With DFT-r2SCAN, we obtain for the (110) surface of Li7Sn2 (space group Cmmm, No. 65) (terminated by a half layer of Li, with 2 Li beneath) a WF of 2.8 eV.
With r2SCAN+rVV10 with HSE06 band edges, we obtain for an Al antisite on the Te site in CaAl2Te4 (space group P4/nbm, No. 125) (under the most favorable growth conditions for the defect) a charge-state +3 formation energy (EF at the VB maximum) of 1.23 eV, a charge-state +2 formation energy (EF at the VB maximum) of 1.55 eV, a charge-state +1 formation energy (EF at the VB maximum) of 1.85 eV, a charge-state -1 formation energy (EF at the VB maximum) of 4.73 eV, a charge-state -2 formation energy (EF at the VB maximum) of 6.51 eV and a charge-state -3 formation energy (EF at the VB maximum) of 9.04 eV.
With DFT-r2SCAN, we obtain for the (110) surface of TmPdGa2 (space group Cmcm, No. 63) (Tm-terminated, with Pd beneath) a mean in-plane tensile surface stress of 1.1 N/m.
Calculations on a F-on-O substitution in delafossite AgAlO2 (space group R-3m, No. 166) (μi fixed by the host's decomposition phases) with r2SCAN with HSE06 band edges (remark: further charges may be stable) yield a midgap formation energy of 1.32 eV.
With r2SCAN+rVV10, we obtain for CaMgSbI (space group R-3m) a theoretical band gap energy Eg of the free-standing monolayer of 1.87 eV, a theoretical Eg,dir (monolayer) of 2.61 eV and a theoretical single-layer band gap including spin-orbit interaction of 1.67 eV.
Calculations on an As-on-Si substitution in low-BaSi2O5 with DFT-HSE06 yield a (+1/-1) transition level above the valence band of 3.73 eV and a (+1/-1) transition level below the conduction band of 2.88 eV.
With DFT-HSE06, we obtain for Si on In's site next to Zn on In's site in zinc-blende InP (space group F-43m) a pair binding energy (isolated defects minus complex) for Fermi energy at the valence band edge of 0.28 eV, a pair binding energy (isolated defects minus complex) for Fermi energy at mid-gap of 0.28 eV, a pair binding energy (isolated defects minus complex) for Fermi energy at the conduction band edge of 0.28 eV and a pair binding energy (isolated defects minus complex) for neutral pair from neutral constituents of 1.63 eV.
With r2SCAN+rVV10 with HSE06 band edges, we obtain for Ac vacancy in AcCl3 (space group P63/m) (remark: further charges may be stable) a zero-phonon line (ZPL) for electron capture at q = -2 of 3.81 eV, a reorganization energy for electron capture by the q = -2 defect of 1.71 eV, a mean energy of the phonons coupled to electron capture by a center of charge -2 of 26 meV, a lower bound on the electron–phonon coupling strength (Huang–Rhys S) for electron capture at defect charge -2 of 66.8, a configuration-coordinate crossing-point barrier for electron capture by the -2 charge state of 0.65 eV and a PL peak position for radiative electron capture by the -2 charge state of 2.10 eV.
Calculations on a P antisite on the Al site in B3 AlP with DFT-HSE06 yield an E_ZPL (hole capture, initial charge +1) of 1.27 eV, a lattice relaxation energy for hole capture by the +1 charge state of 0.33 eV, a mean energy of the phonons coupled to hole capture by a centre of charge +1 of 43 meV, a lower bound to the Huang-Rhys S factor for hole capture at a centre in charge state +1 of 7.6, a classical barrier height Eb for nonradiative h⁺ capture at q = +1 of 0.68 eV and a PL band maximum ħω_max for radiative capture of a VBM hole in charge state +1 of 0.94 eV.
With DFT-HSE06, we obtain for the (101) surface of Ag2GaAlTe4 (space group I-4, No. 82) (Ag-terminated, with Te, Ag, Te and Al beneath, from the bulk band edges) an ionisation energy of 5.4 eV.
Calculations on Zn migration by the vacancy mechanism in SrZnO2 (space group Pnma) (charge: 2, path: the easiest) with r2SCAN on a learned potential's paths yield a migration barrier of 1.45 eV.
With r2SCAN+rVV10, we obtain for HfTa2Te6 (space group C2/m, No. 12) a magnetization of 0.029 T and a degree of spin polarisation at the Fermi energy of -2 %.
Calculations on Sc on Ga's site next to a vacancy of N in wurtzite GaN (space group P63mc) with DFT-HSE06 (remark: shallow levels aren't counted) yield a most positive stable charge state of 3 e and a lower limit of the stable charge-state range of -1 e.
Calculations on a missing Si atom in thortveitite-type Y2Si2O7 (under the most favorable growth conditions for the defect) with r2SCAN with HSE06 band edges (remark: further charges may be stable) yield a midgap formation energy of 6.03 eV.
Calculations on the (101) surface of Al2SiO5 (space group Pnnm, No. 58) (O-terminated, with O and AlSi beneath, from the bulk band edges) with DFT-HSE06 yield an ionisation energy of 8.9 eV.
Calculations on the (101) surface of SrTiPt2Al (space group I-4m2, No. 119) (Sr-terminated, with Al beneath) with DFT-r2SCAN yield a WF of 2.2 eV.